According to PET-OMAD-S+D3(BJ) (machine-learned potential), InGaSe$_{2}$ (R3m) has a G$_{H}$ of 18.03 GPa, a Hill Young's modulus E$_{H}$ of 46.40 GPa, a single-crystal elastic constant C11 of 79.35 GPa, a single-crystal elastic constant C12 of 27.35 GPa, a single-crystal elastic constant C13 of 16.60 GPa and a single-crystal elastic constant C33 of 54.45 GPa.
According to PET-OMat-S (machine-learned potential), Sc$_{2}$NbVAl$_{4}$Sb$_{4}$ (C222) has a G$_{H}$ of 47.23 GPa, a Hill Young's modulus E$_{H}$ of 119.1 GPa, a max. Γ phonon freq. (computed cell) of 337.5 cm-1 and an enthalpy of mixing ΔH$_{mix}$ from the F222 end members ScVAl$_{2}$Sb$_{2}$ and ScNbAl$_{2}$Sb$_{2}$ of -1.038 meV/atom.